First-principles data

At the optB88-vdW level, the (100) surface of CoPdP in P4/nmm (8.9 Å film) (remark: doubtful: it includes the strain energy of another functional's geometry) shows a surface energy per unit area of 1.86 J/m².